With DFT (r2SCAN), we obtain for NiAs-type MgTe in P63/mmc a static dielectric constant ε_0 of 18. Measurements on MgTe (β, wurtzite, P63mc) find a static permittivity of 6.1. Calculations on Al2GaP3 in No. 156 with DFT (PBE) yield a static dielectric constant ε_0 of 11. With DFT (LDA), we obtain for HfO2 in P3121 a static dielectric constant ε_0 of 4. As measured, HfO2 (phase not stated) has a static permittivity of 25 (298 K). Calculations on MgSeO4 in Cmcm with DFT (PBEsol) yield a static dielectric constant ε_0 of 7.